First-principles data

Within r2SCAN+U, NaCrSi2O6 (C2/c) is found to have an elastic constant C$_{46}$ of -0.3 GPa.
Within r²SCAN, SrPdPtGa2 (P4/nmm) is found to have a shear elastic modulus of 23.1 GPa, a Young modulus of 64.2 GPa, a Poisson coefficient of 0.39, a mass per unit volume of 8.86 g/cc, a K of 98.7 GPa and a universal elastic anisotropy (A$_{U}$) of 1.3.
Within r²SCAN, Sc$_{4}$Pd$_{3}$Sn (R$\bar{3}$m, No. 166) is found to have an interband part of Im ε(ω) at a photon energy of 0.5 eV of 46, an interband part of Im ε(ω) at a photon energy of 0.75 eV of 44, an interband part of Im ε(ω) at a photon energy of 1 eV of 27, an interband part of Im ε(ω) at a photon energy of 1.25 eV of 18, an interband part of Im ε(ω) at a photon energy of 1.5 eV of 14 and an interband part of Im ε(ω) at a photon energy of 2 eV of 9.3.
Within r2SCAN+rVV10, SiH$_{2}$ClF (Cmc2$_{1}$, No. 36) is found to have a volume per atom of 15.9 Å3/atom.
Mg$_{5}$InGa (C2/c, No. 15) was studied in r²SCAN, where its modulus of the gallium nuclear quadrupole coupling e²Qq/h equals 34.4 MHz and its highest-frequency Ga NQR line equals 17.4 MHz.
Ba$_{3}$CeNp$_{2}$O$_{9}$ (P$\bar{3}$m1, No. 164) was studied in HSE06, where its calculated E$_{g}$^dir equals 2.33 eV.
Within r²SCAN, Ti$_{3}$V$_{3}$Sn$_{2}$ (R32, No. 155) is found to have a magnetic moment of 0.00 Bohr magnetons per atom.
Within r2SCAN+rVV10 shifted to the HSE06 gap, Cm(NO3)(SO4)·3H2O (P21/m) is found to have a long-wavelength refractive index of 1.64, a high-frequency dielectric constant of 2.69, a real part of the complex refractive index at 589 nm of 1.65, a long-wavelength birefringence of 0.122, a birefringence at 589 nm of 0.131 and an Abbe number (ν$_{d}$) of 60.
Within r²SCAN, Ba$_{2}$UO$_{3}$N (Immm, No. 71) is found to have a U–N nearest-neighbor distance of 2.16 Å, a U–O nearest-neighbor distance of 2.19 Å and a Ba–O nearest-neighbor distance of 2.60 Å.
La$_{4}$Au$_{3}$O$_{4}$Cl (Amm2, No. 38) was studied in r²SCAN, where its La–O nearest-neighbor distance equals 2.37 Å, its shortest Au–Au distance equals 3.03 Å and its La–Cl nearest-neighbor distance equals 3.29 Å.
Within r2SCAN with spin–orbit coupling, SbICl6 (P-1) is found to have a spin-splitting energy ΔE (VB) of 0.00 meV, a coefficient α of the SOC-induced valence-band spin splitting of 0.00 eV Å, a spin splitting Δ$_{CB}$ of 0.00 meV and a SOC-induced spin-splitting parameter α (conduction band) of 0.00 eV Å.
Y$_{2}$CSe (R3m, No. 160) was studied in r²SCAN, where its EFG V$_{zz}$ (C) equals 0.24 ×10²¹ V/m², its carbon electric field gradient (EFG) asymmetry parameter equals 0.00, its EFG V$_{zz}$ (Se) equals 4.63 ×10²¹ V/m² and its selenium electric field gradient (EFG) asymmetry parameter equals 0.00.
Within r2SCAN+rVV10, Cs$_{3}$Ca$_{2}$I$_{2}$Br$_{5}$ (I4/mmm, No. 139) is found to have an elastic constant C$_{11}$ of 44.4 GPa, an elastic constant C$_{12}$ of 8.6 GPa, an elastic constant C$_{13}$ of 7.1 GPa, an elastic constant C$_{33}$ of 35.2 GPa, an elastic constant C$_{44}$ of 3.3 GPa and an elastic constant C$_{66}$ of 9.7 GPa.
Within r²SCAN, AgNbS2 (P63/mmc) is found to have an interband absorption onset energy of 0.68 eV, a solar energy absorption of an opaque layer of 62 %, a luminous transmittance T$_{lum}$ for a 10 nm thin film of 44 %, a width of the energy range where the principal components of Re ε differ in sign of 0.00 eV and a mean imaginary dielectric constant ε₂ due to interband transitions at wavelengths of 800 to 2500 nm of 7.5.
Within r²SCAN, Zr$_{2}$V$_{3}$Al (R$\bar{3}$m, No. 166) is found to have a ρλ along the worst axis of 28.9 ×10⁻¹⁶ Ω m².
Within r²SCAN, LiMg$_{2}$HgF$_{8}$ (Cmmm, No. 65) is found to have a calculated VBM–CBM gap of 0.49 eV.
AuNi4Tb (F-43m, no. 216) was studied in r²SCAN (remark: 4f levels left out), where its DOS at E$_{F}$ with SOC equals 0.86 per eV per atom.
Rb2CuGeCl5 (Cmc21) was studied in r2SCAN+rVV10, where its effective mass of holes in the a direction equals 1.0 mₑ and its effective mass of holes in the c direction equals 7.2 mₑ.
NbCo$_{2}$Ru (P4/mmm, No. 123) was studied in r²SCAN, where its calculated VBM–CBM gap equals 0.00 eV.
C$_{7}$H$_{15}$N$_{3}$O$_{5}$ (P2$_{1}$, No. 4) was studied in HSE06, where its calculated VBM–CBM gap equals 6.64 eV.
AgScMo2O8 (P-3m1) was studied in r²SCAN, where its m$_{n}$* parallel to the (001) plane equals 1.5 mₑ and its conduction-band effective mass along c equals 26 mₑ.
AuSbTeO$_{6}$ (P$\bar{3}$1c, No. 163) was studied in r²SCAN, where its wavelength at the reflectance minimum equals 460 nm and its R at the reflectance dip equals 10 %.
GdRuIrSi$_{2}$ (I$\bar{4}$m2, No. 119) was studied in r²SCAN, where its mean Bader effective charge Q$_{B}$ of Gd equals 1.67 e, its mean Bader effective charge Q$_{B}$ of Ru equals -0.95 e, its mean Bader effective charge Q$_{B}$ of Ir equals -1.82 e and its mean Bader effective charge Q$_{B}$ of Si equals 0.55 e.
CaFeF$_{6}$ (P$\bar{1}$, No. 2) was studied in r2SCAN+U, where its elastic constant C$_{45}$ equals -0.3 GPa, its elastic constant C$_{46}$ equals 10.0 GPa and its elastic constant C$_{56}$ equals -15.9 GPa.